DFT results

| compound | space group | system | functional | remark | result |
|---|---|---|---|---|---|
| gas-phase dissociative electron attachment e⁻ + BaMe2 → BaMe⁻ + CH3 | - | - | CCSD(T)//ωB97X-D3(BJ) | not checked against measurements | thermodynamic energy threshold E_thr at 0 K 1.13 eV |
| *SiI₂CH₃ → *SiICH₃ + *I on t-WSi₂(112) (tetragonal phase, Si-terminated) | - | - | optB88-vdW//rev-vdW-DF2 | the same calculation in rev-vdW-DF2 missed its lab check | activation energy from the adsorbed reactant 0.39 eV |
| aluminium nitride | P6₃mc, hexagonal | Zr_Al at the (101̄0) IDB* inversion domain boundary, charge +1 | r²SCAN | not checked against measurements | E_seg at the site nearest the fault plane, negative for binding -0.012 eV; segregation energy at the lowest-energy site near the fault (negative = bound) -0.019 eV |
| the reaction CH3CH* → CH3* + CH* on Mo(321) | - | - | rev-vdW-DF2 | - | C···C distance in the TS, breaking bond 1.98 Å; absolute value of the transition-state imaginary frequency, frozen slab 518 1/cm; net QTAIM charge on the adsorbate in the transition state -0.94 e; ΔE_ZPE‡ for the forward reaction -0.07 eV |
| perovskite CaTiO3 with 1 Zr for Ti in 8 formula units | - | stress-free, space group P1 | r²SCAN+rVV10 | not checked against measurements | calculated band gap 2.94 eV |
| cyclo[CH(SiH2)CHCHCHCH] adsorbed on Mo/Si-terminated tetragonal MoSi2(110) | - | - | rev-vdW-DF2 | - | net atoms-in-molecules (AIM) charge of the adsorbate -1.50 e; Δφ on adsorption at 1.25 nm² per adsorbate -0.37 eV; highest harmonic vibrational frequency of the adsorbate 3076 1/cm |
| amorphous Al₂O₃ with 7.2 OH groups/nm² | - | surface O atom (bonded to 3 Al; accepting an H bond from O; 2.9 Å below the adsorbate-free surface's top heavy atom) beside intact adsorbed AlMe3, coverage 0.90 per nm² | HSE06 ΔSCF on r²SCAN+rVV10 geometries | its lab check passed, but had no case like this; one small patch, and a learned potential made the glass; the surface is metastable, as it has a lower form; at best metastable, as a reacted form is lower; a bond of the surface opens | O 1s BE (vs. E_vac of the adsorbate-free surface, one-point calibration to experiment) 535.94 eV; ΔBE(O 1s) vs. the substrate peak -0.05 eV |
| ruthenium monosilicide | Pm3̄m, cubic | free-standing [110] nanowire (d = 0.78 nm), 16 atoms per repeat, as Ru8Si8 | r²SCAN | magnetic here, unlike the bulk, perhaps spuriously | electronic density of states at the Fermi energy, N(EF) 0.561 states/(eV atom) |
| bare Pt(111) | - | reaction AcOH → OAc* + H* (by O-H scission; AcOH = acetic acid), 1.07 nm² cell, gas at 10 Pa | transition-state theory on r²SCAN+rVV10 | this method missed its lab check on sticking probabilities; assumes that the H is carried off; its electronic state is in doubt | log10 of the site-normalized net reaction rate in s⁻¹ at 150 °C, with competing channels neglected 4.2; log10 of the site-normalized net reaction rate in s⁻¹ at 250 °C, with competing channels neglected 3.5; log10 of the site-normalized net reaction rate in s⁻¹ at 350 °C, with competing channels neglected 3.0; log10 of the site-normalized net reaction rate in s⁻¹ at 450 °C, with competing channels neglected 2.7 |
| GaAs(110) with 1 ML of OH on Ga and 1 ML of H on As (1 ML = one per top-layer atom of that element) | - | Cl atom (in Cl3Hf; bonded to Hf; Cl-Hf 2.36 Å) of the adsorbed product of the step O-H* + HfCl4 → O-HfCl3* + HCl, coverage 0.74 per nm² | PBEsol ΔSCF on r²SCAN+rVV10 geometries | its lab check passed, but had no case like this; the surface is metastable, as it has a lower form; the product may have lower forms | Cl 2p3/2 BE (vs. E_vac of the adsorbate-free surface, one-point calibration to experiment) 203.12 eV |
| amorphous indium gallium zinc oxide with an atomic ratio of In:Ga:Zn = 3:1:2 | - | O atom (neighbours Zn at 1.94 Å (which has 3 O), Zn at 1.97 Å (4 O), Zn at 1.99 Å (4 O), Zn at 2.00 Å (4 O); 3.18 Å from the defect) at an O vacancy (charge 0; the missing O was bonded to 1 In, 1 Ga and 2 Zn; nearest metals Ga at 1.8 Å, Zn at 1.9 Å, Zn at 2.4 Å, In at 2.5 Å and In at 3.4 Å) | HSE06 on r²SCAN geometries | such values missed their lab check; a learned potential made the glass | NQCC C_Q for ¹⁷O -1.38 MHz; EFG asymmetry parameter η 0.61 |
| alpha-cristobalite SiO₂ (101) surface carrying 4.9 × 10¹⁴ NH₂/cm² | - | band of the N-C stretch of CH2 bonded to C and N (mixed with the N-C stretch of CH3 bonded to N; skeletal bend at Hf bonded to five N; 2 modes per cell) at the reacting site after the step N-H* + Hf(NEtMe)4 → N-Hf(NEtMe)3* + HNEtMe, 1.6 nm² cell | r²SCAN+rVV10 | such values missed their lab check in r2SCAN+rVV10; one of several forms of this termination; the product may have lower forms | intensity-weighted mean harmonic frequency 1173 1/cm |
| gas-phase ligand exchange Al(CH3CH(CH3)O)(CH3)2 + Zn(C2H5)2 → Al(C2H5)(CH3)2 + Zn(CH3CH(CH3)O)(C2H5) | - | - | collision-limit rate theory on ωB97M-V//ωB97X-D3(BJ) | not checked against measurements; no saddle was found, and the real rate may be far lower | log10 k∞ at 100 °C (upper limit, k∞ in cm³ molecule⁻¹ s⁻¹) -20.3; log10 k∞ at 200 °C (upper limit, k∞ in cm³ molecule⁻¹ s⁻¹) -17.9; log10 k∞ at 300 °C (upper limit, k∞ in cm³ molecule⁻¹ s⁻¹) -16.4; log10 k∞ at 400 °C (upper limit, k∞ in cm³ molecule⁻¹ s⁻¹) -15.3 |
| Ru(0001) (clean surface) | - | N,N-dimethylaniline adsorbed, 1.01 nm² cell | transition-state theory on r²SCAN+rVV10 | - | activation energy of non-dissociative desorption at 250 °C (Arrhenius) 3.62 eV; log10 of the prefactor of molecular desorption in s⁻¹ at 250 °C 20.0; common logarithm of k_des in s⁻¹ for the molecularly adsorbed species leaving intact at 150 °C -23.2; common logarithm of k_des in s⁻¹ for the molecularly adsorbed species leaving intact at 250 °C -14.9; common logarithm of k_des in s⁻¹ for the molecularly adsorbed species leaving intact at 350 °C -9.3; common logarithm of k_des in s⁻¹ for the molecularly adsorbed species leaving intact at 450 °C -5.3 |
| monoclinic HfO2 | P21/c | F on O's site next to interstitial N, in its lowest form at each charge | DD-r²SCAN | the pair may not be bound; not checked against measurements | lowest principal value of the force dipole tensor at defect charge q = +2, Fermi level at the top of the valence band (positive when it dilates the crystal) -3.6 eV; middle principal elastic dipole moment at charge +2, Fermi level at VBM (sign convention: positive expands the crystal) 8.0 eV; highest elastic dipole principal value for the defect with charge +2, Fermi level at the top of the valence band (expansion positive) 13.1 eV |
| isolated neutral Zn–Y atom pair | - | lowest electronic state found, head-on collision, by centre-of-mass energy | scalar-relativistic CCSD(T) | not checked against measurements | distance of closest approach at 3 eV 2.040 Å; distance of closest approach at 30 eV 1.361 Å; distance of closest approach at 100 eV 1.059 Å; distance of closest approach at 300 eV 0.818 Å; distance of closest approach at 1000 eV 0.607 Å; distance of closest approach at 3000 eV 0.4246 Å |